Simulation summary

Within HSE, RuRh3Pt4 (P4/mmm) is found to have a cell volume per atom of 14.5 Å^3/atom.